When the aqueous cleavage of the Si-N bond of Si(NH2)2(OH)-NH2 (a cluster model of silicon nitride) by HO2⁻ (keeping its O-O bond) (3 further explicit waters, etchant at 1 mol/L, associative path) is calculated with r2SCAN-D4/SMD//B3LYP-D4 (remark: this method missed its lab check), the Gibbs energy of the third intermediate relative to the separated reactants (adduct, 25 °C) is -7.9 kJ/mol, the Gibbs energy of the fourth transition state relative to the separated reactants (Si-N breaks, 25 °C) is -1.9 kJ/mol and the Gibbs energy of the product complex relative to the separated reactants (25 °C) is -44.1 kJ/mol.

When a shorted capacitor of polar (Pca21) Hf0.5Zr0.5O2 (111) between Rh(111) electrodes (10 cation planes thick, ordered alloy, fcc Rh strained to fit the film, abrupt single-domain model, polarization counted from cubic fluorite, at the interface that the polarization points toward) is calculated with r2SCAN+rVV10 (remark: not checked against measurements), the areal density of contacts from the film's Hf to the electrode's Rh is 13.3 per nm², the shortest length of contacts from the film's Hf to the electrode's Rh is 2.91 Å and the mean length of contacts from the film's Hf to the electrode's Rh is 3.24 Å.

We ran GGA-PBEsol on yttrium and phosphorus co-doped tetragonal-phase HfO2 (P42/nmc), at 3.12% and 3.12% of cation sites, respectively (relaxed lattice parameters and positions (zero stress), one Hf30YPO64 SQS, no configurational averaging) (remark: not checked against measurements; the tetragonal cell is distorted, and is tetragonal only on average; the cell is held, and may deform if free) and found that its mean optical permittivity is 5.06.

When heavily doped InP (F-43m) with 1.56% substitution of In by Y ([Y] = 3.1×10²⁰ cm⁻³) (neutral dopants in a periodic supercell, lattice constants fixed at the undoped r2SCAN+rVV10 values, without SOC) is calculated with r²SCAN (remark: the same calculation in HSE06 missed its lab check), the calculated change in the band gap on doping (between the host-like band edges) is 0.056 eV.

When an O vacancy with added 2 F near the interface of SiO2 on relaxed Si0.25Ge0.75(001) (a-SiO2 side of interface 1, d = 0.0 Å) is calculated with r²SCAN (remark: one site in one model; not checked against measurements), the binding energy (positive if bound) relative to 2 separate atoms of interstitial F 8.6 Å into the Si0.25Ge0.75 (Fermi level at the VBM of Si0.25Ge0.75) is 4.62 eV, the binding energy (positive if bound) relative to 2 separate atoms of interstitial F 8.6 Å into the Si0.25Ge0.75 (Fermi level at mid-gap of Si0.25Ge0.75) is 4.14 eV and the binding energy (positive if bound) relative to 2 separate atoms of interstitial F 8.6 Å into the Si0.25Ge0.75 (Fermi level at the CBM of Si0.25Ge0.75) is 3.66 eV.

When Ga_Si point defect close to the interface of amorphous SiO2 on amorphous InGaZnO4 (site in the amorphous SiO2 film, 1.8 Å off interface 2, CN = 4 (O)) is calculated with TASK (remark: one site in one model; shallow levels aren't counted), the stable charge across the gap of amorphous InGaZnO4 is -1 e.

We ran r²SCAN on a freestanding (100) thin film (t = 1.03 nm) of ditantalum silicide (Ta2Si) in #140 (10-layer slab, Si-terminated on both sides) and found that its density of states at the Fermi level is 0.389 states/(eV atom).

We ran HSE06 on r2SCAN geometries on an O atom (bonded to 2 In and 2 Zn at 2.02 to 2.22 Å) in amorphous oxide with a metal composition of In:Ga:Zn = 5:1:6 (no defects, quench #5) (remark: such values missed their lab check; a learned potential made the glass) and found that its quadrupole coupling C_Q of ¹⁷O is -2.01 MHz.

When C on B's site next to Mg on B's site in BN in F-43m (charge -1, spin 1/2, about C1 symmetry, nucleus: Mg with 4 N at 1.82 to 1.84 Å, part of the defect, 2.61 Å from the atom with the most spin) is calculated with DD-PBE0 on HSE06 geometries (remark: this charge is never the stable one; the isotropic part lacks core polarization), the isotropic ²⁵Mg hyperfine coupling a is -1.29 MHz and the axial ²⁵Mg hyperfine coupling b (A∥ = a + 2b) is -0.32 MHz.

When a 3-atom Mg nanocluster on W(110) with O occupying threefold hollows in a (2×1) superstructure at 50% of a monolayer (energetically lowest form found, including reactive binding to the surface) is calculated with GGA-PBEsol (remark: the same calculation in r2SCAN+rVV10 missed its lab check; it reacts with the surface, and a lower structure may well be missing), the binding energy per atom against isolated adatoms (positive if bound) is 0.31 eV, the energy per atom relative to the bulk metal is -0.44 eV and the binding energy per atom against free atoms (positive if bound) is 2.16 eV.

When an interstitial potassium atom (K_{i}) in galena (lead sulphide) in #225 is calculated with DD-RSH-CAM + a hydrogenic model with r2SCAN's band mass (remark: a lower state may be missing; spin-orbit coupling matters here, and is left out; this method missed its lab check), the transition level above valence band (+1/0) is 0.59 eV and the transition level below conduction band (+1/0) is 0.00 eV.

We ran DD-PBE0 on HSE06 geometries on a vacant gallium site neighboring manganese on the gallium site (Va_{Ga}–Mn_{Ga}) in gallium(III) nitride (GaN) (charge 0, spin 5/2, about Cs symmetry, nucleus: N with 3 Ga at 1.92 to 1.93 Å, 3.86 Å from the atom with the most spin, mean of 2 alike) (remark: may be spin-contaminated) and found that its isotropic ¹⁴N hyperfine coupling a is 6.63 MHz, its axial ¹⁴N hyperfine coupling b (A∥ = a + 2b) is 7.34 MHz, its quadrupole coupling eQVzz/h of ¹⁴N is 3.91 MHz and its net spin on the atom (in its Voronoi cell) is 0.804 electrons.

We ran r2SCAN with a full core hole on an O atom (neighbours In at 2.09 Å (which has 6 O), In at 2.19 Å (6 O), In at 2.20 Å (6 O), In at 2.30 Å (5 O); 2.88 Å from the defect) at an O vacancy (charge +2; the missing O was bonded to 4 In; nearest metals In at 1.8 Å, In at 2.3 Å, In at 2.5 Å, In at 2.8 Å and Ga at 3.5 Å) in amorphous indium-gallium oxide (2:1 In:Ga) (1 eV broadening, energies calibrated against the measured ZnO peak) (remark: not checked against measurements; a learned potential made the glass; includes a lasting rearrangement of the glass) and found that its peak cross-section of the O K-edge absorption (1st of 3 peaks) is 1.08 Mb, its peak cross-section of the O K-edge absorption (2nd of 3 peaks) is 0.94 Mb and its peak cross-section of the O K-edge absorption (3rd of 3 peaks) is 0.41 Mb.

When the reaction CoCp(CO)2 → Co(C5H5)(CO)* + CO* (dissociative adsorption) on uncovered Nb(110) surface (slab model with a 1.23 nm² lateral cell) is calculated with r2SCAN+rVV10, the zero-point correction to the activation barrier (from the adsorbed state) is -0.01 eV, the zero-point correction to the transition-state energy (relative to the separated reactants) is -0.07 eV, the zero-point correction to the adsorption energy before reaction is -0.06 eV and the zero-point correction to the reaction energy (from the separated reactants to the product) is -0.07 eV.

When the aqueous cleavage of the Si-O bond of Si(OH)3-OB(OH)3⁻ (a cluster model of borosilicate glass) by HF2⁻ with NH4⁺ (extra explicit H2O: 3, etchant: 1 mol/L, preassociated, mechanism: associative) is calculated with r2SCAN-D4/SMD//B3LYP-D4 (remark: this method missed its lab check), the Gibbs energy of the reactant complex relative to the separated reactants (25 °C) is -11.8 kJ/mol, the Gibbs energy of the first transition state relative to the separated reactants (Si-F forms, 25 °C) is 35.2 kJ/mol, the Gibbs energy of the first intermediate relative to the separated reactants (adduct, 25 °C) is 19.1 kJ/mol, the Gibbs energy of the second transition state relative to the separated reactants (H transfer, 25 °C) is 31.7 kJ/mol, the Gibbs energy of the second intermediate relative to the separated reactants (adduct, 25 °C) is 8.9 kJ/mol and the Gibbs energy of the product complex relative to the separated reactants (25 °C) is -15.6 kJ/mol.

We ran rev-vdW-DF2 on the reaction H2* + Cl* → HCl* + H* on Si-terminated tetragonal WSi2(112) precovered with 8.0 Cl per nm² (slab area 1.24 × 10⁻¹⁴ cm² per cell) (remark: this method missed its lab check on clean surfaces' barriers; the layer has a lower arrangement that the search missed; the barrier may be too high, as the path starts above the reactants' lowest state; the surface itself rearranges; may include a further rebuilding of the surface; DFT didn't follow the whole path) and found that its energy of the transition state less that on the clean surface, both relative to the gas is 1.09 eV.

We ran CCSD(T)//ωB97X-D3(BJ) on gaseous TiH(vinyl)3 (name: hydridotrivinyltitanium) (remark: not checked against measurements) and found that its vertical ionization energy is 9.21 eV, its adiabatic ionization energy (the cation is rearranged) is 5.90 eV, its adiabatic electron affinity (the anion is rearranged) is 0.95 eV and its anion vertical detachment energy (the anion is rearranged) is 1.59 eV.

We ran LAK on r2SCAN geometries on an O atom (bonded to 2 In and 2 Zn; to 2 In and 3 Zn without the defect; 3.72 Å from the defect) at interstitial H (charge -1; as a hydroxyl; nearest metals In at 2.4 Å, In at 2.6 Å, Zn at 2.7 Å, Zn at 2.7 Å and In at 2.8 Å) in amorphous indium-zinc oxide (2:1 In:Zn) (remark: such values missed their lab check; a learned potential made the glass; it may ionize in a larger cell; metals trap two of the electrons, and in HSE06 such forms are almost never as stable as charge +1) and found that its quadrupole coupling C_Q of ¹⁷O is -1.79 MHz.

When a vacant aluminum site neighboring oxygen on the arsenic site (Va_{Al}–O_{As}) in aluminium arsenide (AlAs) (most favourable atomic arrangement for each defect charge) is calculated with HSE (remark: not checked against measurements), the lowest principal value of the elastic dipole (positive if it expands the crystal) (charge -1, Fermi level at the valence band top) is -22.4 eV, the middle principal value of the elastic dipole (positive if it expands the crystal) (charge -1, Fermi level at the valence band top) is -17.3 eV and the highest principal value of the elastic dipole (positive if it expands the crystal) (charge -1, Fermi level at the valence band top) is -6.8 eV.

When an O atom (bonded to 3 Ga; 3.05 Å from the defect) at interstitial H (charge -1; as a hydroxyl; nearest metals Ga at 2.4 Å, Ga at 2.5 Å, Ga at 2.7 Å, Ga at 2.7 Å and Ga at 2.8 Å) in non-crystalline Ga2O3 is calculated with r²SCAN (remark: such values missed their lab check; a learned potential made the glass; metals trap two of the electrons), the quadrupole coupling C_Q of ¹⁷O is 5.86 MHz and the field-gradient asymmetry η is 0.37.

When the reaction O-H* + Cu(acac)2 → O-Cu(acac)* + Hacac (first ligand exchange) on hydroxylated m-HfO2(-111) with 2.3 terminal and 2.3 bridging OH groups per nm² (slab model with a 1.31 nm² lateral cell) is calculated with ωB97M-V//r2SCAN+rVV10 (remark: not checked against measurements), the adsorption energy before reaction (negative if bound) is -2.63 eV, the reaction energy (from the separated reactants to the separated products) is -0.53 eV, the reaction energy (from the separated reactants to the separated products, at the best site found) is -0.75 eV, the reaction energy (from the separated reactants to the adsorbed products, before desorption) is -1.49 eV and the desorption energy of the gaseous product is 0.97 eV.

We ran r²SCAN on one Cl atom replacing one O atom in a-InGaZnO4 at a reduced density of 5.53 g/cm³ (site: O, original bonds: O–Ga 1.81 Å, O–Ga 1.90 Å, O–In 2.14 Å) (remark: a learned potential made the glass; not checked against measurements; one site in one model) and found that its Fermi level, counted upwards from the conduction band minimum, at which the ion takes two electrons and parts into a neutral O vacancy and a distant ion (charge +1) is 0.45 eV.

We ran r2SCAN on r2SCAN+rVV10 geometries on the reaction As-Se + HCl → As-Cl + H-Se of one molecule with one As-Se bond in glassy As2Se3 (typical-bond average, N = 3) (remark: the same calculation in r2SCAN+rVV10 missed its lab check on reaction energies; a learned potential made the glass; many such bonds gave no path; at some sites it includes a lasting rearrangement of the glass) and found that its reaction energy (from the free gas and the empty glass, negative if favourable) is 0.62 eV.

When AlCl3* → AlCl2* + Cl* on I-precovered, Al-terminated Al3Ti(110) (6.4 I/nm²) (slab area 1.4 × 10⁻¹⁴ cm² per cell) is calculated with harmonic transition-state theory on r2SCAN+rVV10//rev-vdW-DF2 (remark: the same calculation in rev-vdW-DF2 missed its lab check on clean surfaces' barriers; the layer has a lower arrangement that the search missed; the saddle has no imaginary mode on a rigid slab; getting through the layer probably has a higher barrier; the saddle is mainly another motion than the bond's breaking; may be too fast, as any rise to the separated fragments isn't counted), the log10 of the reaction probability per collision from the gas (300 °C, if the layer doesn't block it) is -10.7.